Calculated properties

| compound | symmetry | case | method | result |
|---|---|---|---|---|
| HfZrO4 | P-4m2, no. 115 | +2.4% uniaxial strain along [001] | PET-MAD-S 1.6 (machine-learned potential) | E_strained − E_unstrained 5.584 meV/atom; uniaxial stress σ (positive in tension) 6.378 GPa |
| Ag2CuSn | Pmm2, no. 25 | +1% biaxial strain in the (001) plane | PBE | E_strained − E_unstrained 1.086 meV/atom; average of the two in-plane principal stresses (tension taken as positive) 1.041 GPa |
| MoVS3Te | - | sheet, +2.4% biaxial strain in its plane | PET-OMat-S (machine-learned potential) | E_strained − E_unstrained 13.28 meV/atom; mean in-plane 2D stress (positive = tensile) 2.763 N/m |
| TiSn2Se6 | - | sheet, +3% uniaxial strain along a shortest lattice vector, other dimensions held | PBE | E_strained − E_unstrained 2.807 meV/atom; in-plane uniaxial stress (+ tensile, − compressive) 1.030 N/m |
| 2H-CuScO2 | P63/mmc | -1% biaxial strain in the (0001) plane | PBEsol | E_strained − E_unstrained 2.319 meV/atom |
| Al8Se5S3 | Pm, no. 6 | +1.6% biaxial strain in the (001) plane | PET-OMat-S+D3(BJ) (machine-learned potential) | E_strained − E_unstrained 4.250 meV/atom; average of the two in-plane principal stresses (tension taken as positive) 1.780 GPa |
| GaAl2BP4 | Pm, no. 6 | -1% biaxial strain in the (001) plane | PBE | E_strained − E_unstrained 1.927 meV/atom; average of the two in-plane principal stresses (tension taken as positive) -1.642 GPa |
| sphalerite ZnTe | - | -0.8% biaxial strain in the (001) plane | PET-OMAD-S (machine-learned potential) | E_strained − E_unstrained 0.742 meV/atom; average of the two in-plane principal stresses (tension taken as positive) -0.530 GPa |
| YbMg2SbBi | P3m1, no. 156 | -2.25% uniaxial strain along [0001] | SevenNet-l3i5 (machine-learned potential) | E_strained − E_unstrained 2.116 meV/atom; uniaxial stress σ (positive in tension) -0.973 GPa |
| FePtNi6 | P4/mmm, no. 123 | -3% biaxial strain in the (001) plane | EAM (force field) | E_strained − E_unstrained 12.25 meV/atom; average of the two in-plane principal stresses (tension taken as positive) -6.313 GPa |
| LaYTa2O8 | C2, no. 5 | -2.4% biaxial strain in the (100) plane, other dimensions held | PBEsol | E_strained − E_unstrained 18.61 meV/atom; average of the two in-plane principal stresses (tension taken as positive) -9.672 GPa |
| AsSbSeTe2 | - | sheet, +6% biaxial strain in its plane | MACE-MPA-0 (machine-learned potential) | E_strained − E_unstrained 44.43 meV/atom; mean in-plane 2D stress (positive = tensile) 3.611 N/m |